Simulation summary

formula; case; theory; shortest center-to-ligand Y-Cl distance [Å]; longest Y–Cl distance from the central atom to a ligand [Å]; Y-N internuclear distance [Å]; smallest angle subtended at yttrium by two bonded chlorine atoms [degrees]; largest Cl–Y–Cl bond angle [degrees]; smallest Cl–Y–N bond angle [degrees]
gaseous YCl3(py)⁺; doublet, cation of: trichloro(pyridine)yttrium; ωB97X-D3(BJ); 2.399; 2.548; 2.333; 62; 131; 109